Calculations on a Si-for-As substitution in indium(III) arsenide (net charge -1 e) with DFT (PBEsol) (remark: the host's gap nearly or wholly closes in this functional) yield a stretching force constant between Si and In (the 4 nearest In) of 6.5 eV/Å².